Calculated properties

[r2SCAN, of the electrons alone, at long wavelengths] TaO₂F (Cc): refractive index = 1.989, Δn = 0.353